Task: estimate the harmonic transition-state theory on rev-vdW-DF2 result for the H-elimination step cyclo[CCHCHCHCH]* → cyclo[CCCHCHCH]* + H* on an Ir(100) slab (remark: this method missed its lab check on barriers).
Answer: log10 of the forward rate constant in s⁻¹ at 200 °C 8.5, log10 of the forward rate constant in s⁻¹ at 300 °C 9.3, log10 of the forward rate constant in s⁻¹ at 400 °C 9.9 and log10 of the backward rate constant in site⁻¹ s⁻¹ at 300 °C and unit coverages 7.5